Computed values

compound; space group; functional; remark; polycrystalline P-wave velocity [km s⁻¹]; polycrystalline transverse sound velocity [km s⁻¹]; Debye characteristic temperature from elastic data [K]
ordered In0.5Ga2.5N2As; P1, No. 1; PET-OMat-S (machine-learned potential); -; 5.572; 3.116; 411.9
tin lead oxide (SnPb2O6); C2/m, No. 12; HSE; -; 4.423; 2.200; 305.6
niobium tin oxide (NbSnO4); P213, No. 198; CHGNet 0.3.0 (machine-learned potential); -; 3.010; 1.823; 230.9
intermetallic CaLaAgCu; F-43m, No. 216; PET-OMat-S (machine-learned potential); -; 3.617; 1.924; 218.7
calcium zinc germanide (CaZnGe); F-43m, No. 216; PET-MAD-S 1.6 (machine-learned potential); -; 4.430; 2.309; 276.1
potassium copper silver carbide (K3Cu2AgC6); C2/m, No. 12; GGA-PBEsol; doubtful: it relaxed to a cell whose proportions differ from the given one's by over 8%; 4.694; 2.565; 302.0
intermetallic MnRh2Sn; I4/mmm, No. 139; GGA-PBEsol; -; 5.274; 2.648; 359.8
niobium gallium germanide (Nb10GaGe); C2/m, No. 12; GGA-PBEsol; -; 5.345; 2.427; 316.7
strontium iridium bismuth oxide (Sr2IrBiO6); P-1, No. 2; r²SCAN; "not the ground state; doubtful"; 4.824; 2.155; 298.1
ruthenium boride (RuB); P63/mmc, No. 194; r²SCAN; -; 8.194; 4.907; 746.3
cesium rubidium potassium phosphide (CsRbKP); F-43m, No. 216; PET-MAD-S 1.6+D3(BJ) (machine-learned potential); -; 2.524; 0.827; 86.27
Rb2ScInI2Br4; P-1, No. 2; GGA-PBEsol; -; 2.302; 1.077; 107.5
antiperovskite La3InO; Pm-3m; SevenNet-l3i5 (machine-learned potential); -; 3.583; 1.613; 181.0
LaY2Tl3S3TeSe2; Cm; GGA-PBEsol; -; 3.293; 1.819; 197.8
intermetallic TaRuNi4; F-43m, No. 216; r²SCAN; doubtful; 5.971; 3.289; 477.3
intermetallic Sc4Pd3AuAg4; Imm2, No. 44; GGA-PBEsol; -; 4.433; 2.165; 279.7